First-principles data

gaseous P2H4⁻, doublet, anion of: diphosphane by ωB97X-D3(BJ) (remark: the ion is at best metastable) -> Hirshfeld charge q(PH2) per group -0.50 e, Hirshfeld spin density on each PH2 group 0.50